r2SCAN+rVV10 gives a single W adatom on monolayer WSe2 (remark: the adatom is metastable, as it's lower once it enters or rearranges the surface) a d_min(adatom–Se) at the lowest-energy adsorption site of 2.58 Å, a height above the topmost atom of the clean surface at the most stable adsorption site of 1.69 Å, a Bader charge in the ground-state adsorption site of 0.42 e and an adatom spin moment magnitude (Hirshfeld) at the preferred adsorption site of 4.33 μB.